We ran r²SCAN+rVV10//rev-vdW-DF2 on the reaction ScCl3* + AlCl2* → AlCl3* + ScCl2* on Al/Sc-terminated Al3Sc(111) (remark: the same calculation in rev-vdW-DF2 missed its lab check; the barrier may be too low, as DFT didn't follow the whole path; the top lies below the separated reactants or products) and found that its activation barrier from the separately adsorbed reactants is 0.59 eV.
When *CH3C(O)O + *O → *CH2C(O)O + *OH on Ru(10-15) is calculated with RPBE//rev-vdW-DF2 (remark: the barrier may be too low, as DFT didn't follow the whole path), the activation barrier from the separately adsorbed reactants is 2.26 eV.